DFT results

Task: estimate the LDA result for polar o-Hf<sub>0.5</sub>Zr<sub>0.5</sub>O<sub>2</sub> co-doped with cation-site Al (3.12%) and anion-site H (1.56%) (stress-free, one quasi-random Zr16Hf15AlO63H cell, uniform polarization reversal with oxygen crossing the cation planes, through Pbcm) (remark: not checked against measurements).
Answer: energy barrier for polarization reversal 141.7 meV per formula unit, energy of the switched state relative to the initial state, with the dopant sites unchanged 18.5 meV per formula unit and ½ΔP on switching, c-axis component 68.9 μC/cm2

Task: estimate the LAK on r²SCAN geometries result for an O atom (bonded to 4 Zn at 1.94 to 2.02 Å) (the lower in coupling of 2 such) in amorphous In-Zn oxide (In:Zn = 1:5) (defect-free, quenched sample 4) (remark: such values missed their lab check; a learned potential made the glass).
Answer: ¹⁷O QCC (C_Q) -1.47 MHz

Task: estimate the r2SCAN result for Cu on Si's site in 3C-SiC (F-43m) (net spin 2 μB at charge +1 and 3 μB at charge 0) (remark: the spin is unsure; such energies were too low in their lab check).
Answer: vertical transition energy for radiative electron capture, initial charge state +1 1.52 eV and E<sub>abs</sub> for hole photoemission to the valence band from q = +1 (vertical) 0.20 eV

Task: estimate the HSE06 on r²SCAN geometries result for a Ga atom (bonded to 4 O; 2.96 Å from the defect) at an O vacancy (charge 0; the missing O was bonded to 3 Ga; nearest metals Ga at 1.4 Å, Ga at 1.7 Å, Ga at 2.3 Å, Ga at 3.0 Å and Ga at 3.6 Å) in amorphous Ga2O3 (remark: such values missed their lab check; a learned potential made the glass; the sign means little, as η is near 1).
Answer: NQCC C_Q for Ga-71 15.9 MHz